Simulation summary

* tetragonal SrCuSb (space group P4/nmm): LDA (remark: doubtful: differences from other cells or methods may come from unequal k-meshes, smearings or other settings) lowest optical-branch frequency at the BZ center (negative for an imaginary mode) 43.44 cm⁻¹
* hexagonal CeNi₃B₂ (space group P6/mmm): PET-OMat-S (machine-learned potential) lowest optical-branch frequency at the BZ center (negative for an imaginary mode) 73.56 cm⁻¹
* SrPtCd6 (space group P4/mmm): MACE-MPA-0 (machine-learned potential) lowest optical-branch frequency at the BZ center (negative for an imaginary mode) 37.79 cm⁻¹
* orthorhombic RhNi₃Ag₂ (space group Amm2): PET-OMat-S (machine-learned potential) lowest optical-branch frequency at the BZ center (negative for an imaginary mode) 91.08 cm⁻¹
* Nb2Ru7Co3 (space group Pm): SevenNet-0 (machine-learned potential) lowest optical-branch frequency at the BZ center (negative for an imaginary mode) 28.06 cm⁻¹
* rhombohedral MgHg₄S₃Te₂ (space group R3m): PET-OMat-S (machine-learned potential) lowest optical-branch frequency at the BZ center (negative for an imaginary mode) 15.71 cm⁻¹
* rhombohedral Fe₂Co₂Pd₃ (space group R3m): EAM (force field) lowest optical-branch frequency at the BZ center (negative for an imaginary mode) 43.75 cm⁻¹
* BeZnGe2As4 (space group I-42m): PET-MAD-S 1.6 (machine-learned potential) lowest optical-branch frequency at the BZ center (negative for an imaginary mode) 88.96 cm⁻¹
* YbGaO3 (space group Pnma): MACE-MPA-0 (machine-learned potential) lowest optical-branch frequency at the BZ center (negative for an imaginary mode) 54.26 cm⁻¹
* TiSi (space group Cmmm): r²SCAN lowest optical-branch frequency at the BZ center (negative for an imaginary mode) 149.0 cm⁻¹
* rhombohedral Mg₂AsBiO₆ (space group R3): PBEsol lowest optical-branch frequency at the BZ center (negative for an imaginary mode) 120.1 cm⁻¹, mean clamped-ion dielectric constant 4.939, direction-averaged n(0) 2.222, extraordinary minus ordinary refractive index 0.017
* tetragonal Y₂TaNbSn₂ (space group P4̄m2): PET-MAD-S 1.6 (machine-learned potential) lowest optical-branch frequency at the BZ center (negative for an imaginary mode) 77.13 cm⁻¹
* trigonal CsGeBiBr₆ (space group P312): PBEsol lowest optical-branch frequency at the BZ center (negative for an imaginary mode) 15.63 cm⁻¹, mean clamped-ion dielectric constant 3.826, direction-averaged n(0) 1.956
* tetragonal Zn₂SnSe₄ (space group I4̄2m): r²SCAN lowest optical-branch frequency at the BZ center (negative for an imaginary mode) 73.49 cm⁻¹
* trigonal CoNi₃Mn₂ (space group P3m1): MACE-MPA-0 (machine-learned potential) lowest optical-branch frequency at the BZ center (negative for an imaginary mode) 69.37 cm⁻¹
* monoclinic AlBi₃Mo₄N₁₂ (space group C2): PET-OMAD-S (machine-learned potential) lowest optical-branch frequency at the BZ center (negative for an imaginary mode) 55.65 cm⁻¹